DFT results

Q: What does GGA-PBEsol give for PdAuYLa (No. 216)?
A: The C44 is 12.99 GPa, the intraband plasma frequency ωp (isotropic average) is 5.079 eV, the bulk resistivity × MFP, directional mean is 9.977 10⁻¹⁶ Ω m², the Voigt-Reuss-Hill Poisson ratio ν_VRH is 0.417, the polycrystalline P-wave velocity is 3.330 km s⁻¹ and the transverse wave speed cT in a polycrystalline solid is 1.257 km s⁻¹.

Task: estimate the PET-OMat-S (machine-learned potential) result for ZnPtHf (No. 189).
Answer: C44 69.26 GPa, highest Γ-point phonon frequency of the simulation cell 202.9 cm^-1, Voigt-Reuss-Hill Poisson ratio ν_VRH 0.336, polycrystalline P-wave velocity 4.016 km s⁻¹, transverse wave speed cT in a polycrystalline solid 1.995 km s⁻¹ and Debye temperature ΘD from the average sound velocity 257.7 K

Q: What does PET-OMat-S (machine-learned potential) give for AlZn₂Rh₄Ti (No. 123)?
A: The C44 is 98.16 GPa, the Voigt-Reuss-Hill Poisson ratio ν_VRH is 0.295, the polycrystalline P-wave velocity is 5.734 km s⁻¹, the transverse wave speed cT in a polycrystalline solid is 3.091 km s⁻¹ and the Debye temperature ΘD from the average sound velocity is 427.4 K.

Q: What does HSE06 give for CrGe₂ (No. 139)?
A: The C44 is 162.4 GPa, the Voigt-Reuss-Hill Poisson ratio ν_VRH is 0.180, the polycrystalline P-wave velocity is 6.590 km s⁻¹, the transverse wave speed cT in a polycrystalline solid is 4.119 km s⁻¹ and the Debye temperature ΘD from the average sound velocity is 569.0 K.

Task: estimate the GGA-PBEsol result for IrPTe (No. 198).
Answer: C44 89.25 GPa, Voigt-Reuss-Hill Poisson ratio ν_VRH 0.245, polycrystalline P-wave velocity 5.470 km s⁻¹, transverse wave speed cT in a polycrystalline solid 3.177 km s⁻¹ and Debye temperature ΘD from the average sound velocity 398.8 K

Task: estimate the GGA-PBEsol result for InCuSn (F-43m).
Answer: C44 22.15 GPa, intraband plasma frequency ωp (isotropic average) 7.836 eV, bulk resistivity × MFP, directional mean 9.558 10⁻¹⁶ Ω m², Voigt-Reuss-Hill Poisson ratio ν_VRH 0.345, polycrystalline P-wave velocity 3.686 km s⁻¹ and transverse wave speed cT in a polycrystalline solid 1.792 km s⁻¹

Task: estimate the HSE06 result for ordered BaGa₀.₅Al₀.₅ (No. 160).
Answer: C44 2.51 GPa and Voigt-Reuss-Hill Poisson ratio ν_VRH 0.268

Q: What does PET-OMat-S+D3(BJ) (machine-learned potential) give for Ga₄CdAs₄Te (No. 160)?
A: The C44 is 21.64 GPa, the Voigt-Reuss-Hill Poisson ratio ν_VRH is 0.291, the polycrystalline P-wave velocity is 4.190 km s⁻¹, the transverse wave speed cT in a polycrystalline solid is 2.275 km s⁻¹ and the Debye temperature ΘD from the average sound velocity is 258.6 K.

Q: What does PET-OMAD-S (machine-learned potential) give for RuNbGe (No. 187)?
A: The C44 is 55.76 GPa, the Voigt-Reuss-Hill Poisson ratio ν_VRH is 0.338, the polycrystalline P-wave velocity is 5.614 km s⁻¹, the transverse wave speed cT in a polycrystalline solid is 2.780 km s⁻¹ and the Debye temperature ΘD from the average sound velocity is 376.1 K.

Q: What does MACE-MPA-0 (machine-learned potential) give for ZnNaCl₃ (No. 148)?
A: The C44 is 8.42 GPa, the Voigt-Reuss-Hill Poisson ratio ν_VRH is 0.374, the polycrystalline P-wave velocity is 3.749 km s⁻¹, the transverse wave speed cT in a polycrystalline solid is 1.683 km s⁻¹ and the Debye temperature ΘD from the average sound velocity is 198.4 K.

Q: What does PET-OMat-S (machine-learned potential) give for ZnPb₃Se₄ (No. 123)?
A: The C44 is 12.33 GPa, the Voigt-Reuss-Hill Poisson ratio ν_VRH is 0.286, the polycrystalline P-wave velocity is 3.160 km s⁻¹, the transverse wave speed cT in a polycrystalline solid is 1.730 km s⁻¹ and the Debye temperature ΘD from the average sound velocity is 189.4 K.

Task: estimate the MACE-MPA-0+D3(BJ) (machine-learned potential) result for MgLiCsS₂ (No. 119).
Answer: C44 17.80 GPa, Voigt-Reuss-Hill Poisson ratio ν_VRH 0.195, polycrystalline P-wave velocity 4.025 km s⁻¹, transverse wave speed cT in a polycrystalline solid 2.479 km s⁻¹ and Debye temperature ΘD from the average sound velocity 281.8 K

Task: estimate the GFN1-xTB (tight binding) result for ordered Sn₀.₆Ge₀.₂Si₀.₂ (No. 160).
Answer: C44 19.66 GPa, Voigt-Reuss-Hill Poisson ratio ν_VRH 0.368, HV (empirical estimate) 2.798 GPa, polycrystalline P-wave velocity 4.117 km s⁻¹, transverse wave speed cT in a polycrystalline solid 1.884 km s⁻¹ and Debye temperature ΘD from the average sound velocity 205.6 K

Task: estimate the SevenNet-0 (machine-learned potential) result for ordered Sr₁.₅Ca₀.₅Zn (No. 123).
Answer: C44 10.15 GPa, Voigt-Reuss-Hill Poisson ratio ν_VRH 0.288, polycrystalline P-wave velocity 3.034 km s⁻¹, transverse wave speed cT in a polycrystalline solid 1.655 km s⁻¹ and Debye temperature ΘD from the average sound velocity 165.7 K

Task: estimate the SevenNet-l3i5 (machine-learned potential) result for In₅AuLa (No. 123).
Answer: C44 8.82 GPa, Voigt-Reuss-Hill Poisson ratio ν_VRH 0.414, polycrystalline P-wave velocity 2.960 km s⁻¹, transverse wave speed cT in a polycrystalline solid 1.131 km s⁻¹ and Debye temperature ΘD from the average sound velocity 128.4 K

Q: What does PET-OMat-S (machine-learned potential) give for Cu₂LiSbS₄ (No. 82)?
A: The C44 is 31.56 GPa, the Voigt-Reuss-Hill Poisson ratio ν_VRH is 0.312, the polycrystalline P-wave velocity is 4.614 km s⁻¹, the transverse wave speed cT in a polycrystalline solid is 2.413 km s⁻¹ and the Debye temperature ΘD from the average sound velocity is 294.3 K.

Q: What does LDA give for L12 Ni₃Ti?
A: The C44 is 139.2 GPa, the Voigt-Reuss-Hill Poisson ratio ν_VRH is 0.292, the polycrystalline P-wave velocity is 6.746 km s⁻¹, the transverse wave speed cT in a polycrystalline solid is 3.656 km s⁻¹ and the Debye temperature ΘD from the average sound velocity is 547.7 K.

Task: estimate the SevenNet-0 (machine-learned potential) result for Ni3Al2Bi (P-6m2).
Answer: C44 24.95 GPa, Voigt-Reuss-Hill Poisson ratio ν_VRH 0.358, polycrystalline P-wave velocity 4.581 km s⁻¹, transverse wave speed cT in a polycrystalline solid 2.157 km s⁻¹ and Debye temperature ΘD from the average sound velocity 286.2 K

Q: What does MACE-MPA-0 (machine-learned potential) give for ZnZr₂Si (No. 123)?
A: The C44 is 58.90 GPa, the Voigt-Reuss-Hill Poisson ratio ν_VRH is 0.410, the polycrystalline P-wave velocity is 4.586 km s⁻¹, the transverse wave speed cT in a polycrystalline solid is 1.791 km s⁻¹ and the Debye temperature ΘD from the average sound velocity is 230.8 K.

Q: What does PET-OMAD-S (machine-learned potential) give for MgAs₂O₆ (No. 162)?
A: The C44 is 58.84 GPa, the Voigt-Reuss-Hill Poisson ratio ν_VRH is 0.254, the polycrystalline P-wave velocity is 7.127 km s⁻¹, the transverse wave speed cT in a polycrystalline solid is 4.093 km s⁻¹ and the Debye temperature ΘD from the average sound velocity is 622.8 K.

Q: What does MACE-MPA-0 (machine-learned potential) give for Ir3Ni (R-3m)?
A: The C44 is 144.4 GPa, the Voigt-Reuss-Hill Poisson ratio ν_VRH is 0.287, the polycrystalline P-wave velocity is 5.441 km s⁻¹, the transverse wave speed cT in a polycrystalline solid is 2.971 km s⁻¹ and the Debye temperature ΘD from the average sound velocity is 412.1 K.

Task: estimate the PET-MAD-S 1.6 (machine-learned potential) result for GaY₂La (No. 123).
Answer: C44 32.96 GPa, Voigt-Reuss-Hill Poisson ratio ν_VRH 0.288, polycrystalline P-wave velocity 3.641 km s⁻¹, transverse wave speed cT in a polycrystalline solid 1.987 km s⁻¹ and Debye temperature ΘD from the average sound velocity 214.1 K

Task: estimate the MACE-MPA-0 (machine-learned potential) result for ordered BaMnSn₀.₇₅Ge₀.₂₅ (No. 107) (remark: not the ground state).
Answer: C44 16.18 GPa, Voigt-Reuss-Hill Poisson ratio ν_VRH 0.247, polycrystalline P-wave velocity 3.246 km s⁻¹, transverse wave speed cT in a polycrystalline solid 1.883 km s⁻¹ and Debye temperature ΘD from the average sound velocity 200.7 K

Q: What does MACE-MPA-0 (machine-learned potential) give for Cu₂InPd₃ (No. 164)?
A: The C44 is 55.16 GPa, the Voigt-Reuss-Hill Poisson ratio ν_VRH is 0.358, the polycrystalline P-wave velocity is 4.151 km s⁻¹, the transverse wave speed cT in a polycrystalline solid is 1.951 km s⁻¹ and the Debye temperature ΘD from the average sound velocity is 261.5 K.

Task: estimate the MACE-MPA-0 (machine-learned potential) result for ordered ZnS₀.₂₅Se₀.₂₅Te₀.₅ (No. 121).
Answer: C44 30.69 GPa, highest Γ-point phonon frequency of the simulation cell 253.0 cm^-1, Voigt-Reuss-Hill Poisson ratio ν_VRH 0.306, polycrystalline P-wave velocity 4.021 km s⁻¹, transverse wave speed cT in a polycrystalline solid 2.127 km s⁻¹ and Debye temperature ΘD from the average sound velocity 239.6 K

Task: estimate the PET-OMat-S (machine-learned potential) result for WPtCu (P4/nmm).
Answer: C44 80.61 GPa, Voigt-Reuss-Hill Poisson ratio ν_VRH 0.325, polycrystalline P-wave velocity 4.419 km s⁻¹, transverse wave speed cT in a polycrystalline solid 2.250 km s⁻¹ and Debye temperature ΘD from the average sound velocity 307.8 K

Q: What does PET-OMAD-S (machine-learned potential) give for ordered Cd₀.₄Hg₀.₄Zn₀.₂S (No. 160)?
A: The C44 is 15.07 GPa, the Voigt-Reuss-Hill Poisson ratio ν_VRH is 0.370, the polycrystalline P-wave velocity is 3.773 km s⁻¹, the transverse wave speed cT in a polycrystalline solid is 1.712 km s⁻¹ and the Debye temperature ΘD from the average sound velocity is 199.8 K.

Task: estimate the PET-OMAD-S (machine-learned potential) result for Cs3KTe2 (P-4m2).
Answer: C44 3.49 GPa, Voigt-Reuss-Hill Poisson ratio ν_VRH 0.347, polycrystalline P-wave velocity 2.156 km s⁻¹, transverse wave speed cT in a polycrystalline solid 1.043 km s⁻¹ and Debye temperature ΘD from the average sound velocity 92.50 K

Task: estimate the PET-MAD-S 1.6 (machine-learned potential) result for Pb₂CGe (No. 156).
Answer: C44 20.62 GPa, Voigt-Reuss-Hill Poisson ratio ν_VRH 0.314, polycrystalline P-wave velocity 3.246 km s⁻¹, transverse wave speed cT in a polycrystalline solid 1.691 km s⁻¹ and Debye temperature ΘD from the average sound velocity 191.8 K

Q: What does PET-OMat-S (machine-learned potential) give for AuY₃Mg₃Si₂ (No. 189)?
A: The C44 is 62.66 GPa, the Voigt-Reuss-Hill Poisson ratio ν_VRH is 0.227, the polycrystalline P-wave velocity is 5.275 km s⁻¹, the transverse wave speed cT in a polycrystalline solid is 3.137 km s⁻¹ and the Debye temperature ΘD from the average sound velocity is 370.2 K.

Task: estimate the SevenNet-l3i5 (machine-learned potential) result for Cu₂AgSbTe₄ (No. 121).
Answer: C44 13.41 GPa, Voigt-Reuss-Hill Poisson ratio ν_VRH 0.384, polycrystalline P-wave velocity 3.125 km s⁻¹, transverse wave speed cT in a polycrystalline solid 1.357 km s⁻¹ and Debye temperature ΘD from the average sound velocity 146.2 K

Q: What does PET-MAD-S 1.6 (machine-learned potential) give for Cd₄Mg₂S₃Se₃ (No. 156)?
A: The C44 is 15.12 GPa, the Voigt-Reuss-Hill Poisson ratio ν_VRH is 0.356, the polycrystalline P-wave velocity is 4.177 km s⁻¹, the transverse wave speed cT in a polycrystalline solid is 1.974 km s⁻¹ and the Debye temperature ΘD from the average sound velocity is 222.8 K.